Simulation summary

Calculations on HfTa4C3N in Cm with PET-OMAD-S (machine-learned potential) yield a ΔH_f of -0.87 eV atom⁻¹.
With r2SCAN, we obtain for tetragonal Ni₄LaGe₂ in I4/mcm a ΔH_f of -0.46 eV atom⁻¹.
Calculations on Y4PtIn3 in P4/mmm with PBEsol yield a ΔH_f of -0.71 eV atom⁻¹.
Calculations on orthorhombic Ta₃O₇F in Cmmm with r2SCAN yield a ΔH_f of -3.16 eV atom⁻¹.
With r2SCAN+rVV10, we obtain for tetragonal Al₅Fe₂Ti in I4/mmm (remark: doubtful: it includes the strain energy of another functional's geometry) a ΔH_f of -0.33 eV atom⁻¹.
Calculations on tetragonal Zn₄RuSc₂ in P4/nmm with r2SCAN+SOC (remark: doubtful: it includes the strain energy of another functional's geometry) yield a ΔH_f of -0.45 eV atom⁻¹.
With rVV10, we obtain for HfTeSe4 in P2/m a ΔH_f of -0.61 eV atom⁻¹.
Calculations on hexagonal Sn₃Mg₆Sr₂ in P6̄2m with r2SCAN yield a ΔH_f of -0.38 eV atom⁻¹.
Calculations on orthorhombic W₂Nb₂TaSi₁₀ in Fmmm with vdW-DF-cx (remark: doubtful: it includes the strain energy of another functional's geometry) yield a ΔH_f of -0.45 eV atom⁻¹.
Calculations on Sc3ZnN in R-3c with PBEsol yield a ΔH_f of -1.06 eV atom⁻¹.
Calculations on rhombohedral SnInSb in R3m with HSE06 (remark: doubtful: it includes the strain energy of another functional's geometry) yield a ΔH_f of 0.03 eV atom⁻¹.
With r2SCAN, we obtain for Rh2Au3Zn4 in P-3m1 a ΔH_f of -0.30 eV atom⁻¹.
With r2SCAN, we obtain for Ca3YZr2N6 in C2/m a ΔH_f of -1.59 eV atom⁻¹.
Calculations on tetragonal GaCo₄ in I4/m with WC (remark: doubtful: it includes the strain energy of another functional's geometry) yield a ΔH_f of -0.07 eV atom⁻¹.
With vdW-DF-cx, we obtain for monoclinic BiAuBaSe₃ in P2₁/m (remark: doubtful: it includes the strain energy of another functional's geometry) a ΔH_f of -0.90 eV atom⁻¹.
With r2SCAN, we obtain for triclinic GaZn₃Sr₃ in P1̄ (remark: doubtful: it includes the strain energy of another functional's geometry) a ΔH_f of -0.28 eV atom⁻¹.
Calculations on Ru2Co5Cu5 in P3m1 with OFR2 (remark: doubtful: it includes the strain energy of another functional's geometry) yield a ΔH_f of 0.14 eV atom⁻¹.
With r2SCAN, we obtain for monoclinic Ge₅Se₅S in Cm (remark: doubtful: it includes the strain energy of another functional's geometry) a ΔH_f of -0.15 eV atom⁻¹.
With PET-MAD-S 1.6 (machine-learned potential), we obtain for hexagonal ZrSeTe in P6₃mc (remark: doubtful: it includes the strain energy of another functional's geometry) a ΔH_f of -1.33 eV atom⁻¹.
Calculations on an ultrathin sheet of orthorhombic HRhS₂ in Pmn2₁ (1 layer) with r2SCAN+D3(BJ) yield a ΔH_f of -0.45 eV atom⁻¹.
Calculations on monoclinic Si₃CSn₂ in Cm with MS1 (remark: doubtful: it includes the strain energy of another functional's geometry) yield a ΔH_f of 0.32 eV atom⁻¹.
Calculations on orthorhombic W₃Ta in Immm with r2SCAN+rVV10 (remark: doubtful: it includes the strain energy of another functional's geometry) yield a ΔH_f of -0.09 eV atom⁻¹.
Calculations on hexagonal Zn₃Rh₂IrZr₃ in P6̄2m with PBEsol yield a ΔH_f of -0.61 eV atom⁻¹.
With PBEsol, we obtain for tetragonal AlAu in I4/mcm a ΔH_f of -0.30 eV atom⁻¹. In the lab, AlAu (β) shows a formation enthalpy of -77.4 kJ/mol.
Calculations on monoclinic ordered AgAlS₀.₅Se₁.₅ in C2 with WC (remark: doubtful: it includes the strain energy of another functional's geometry) yield a ΔH_f of -0.62 eV atom⁻¹.
Calculations on tetragonal InMgBa₄ in P4/mmm with r2SCAN+SOC (remark: doubtful: it includes the strain energy of another functional's geometry) yield a ΔH_f of -0.23 eV atom⁻¹.
With r2SCAN+rVV10, we obtain for MoIr2Co in I4/mmm (remark: doubtful: it includes the strain energy of another functional's geometry) a ΔH_f of -0.20 eV atom⁻¹.
With PBEsol, we obtain for tetragonal Zn₄CaSi₃ in P4/mmm a ΔH_f of -0.16 eV atom⁻¹.
Calculations on triclinic Pb₂Rb₂KCl₈ in P1̄ with TM (remark: doubtful: it includes the strain energy of another functional's geometry) yield a ΔH_f of -1.49 eV atom⁻¹.
Calculations on monoclinic AlCuSeTe in Cc with r2SCAN yield a ΔH_f of -0.57 eV atom⁻¹.
Calculations on Cu4AlGa3Te8 in C2 with r2SCAN yield a ΔH_f of -0.37 eV atom⁻¹.
With BLYP, we obtain for monoclinic ScLi₂SbS₄ in P2/m a ΔH_f of -1.32 eV atom⁻¹.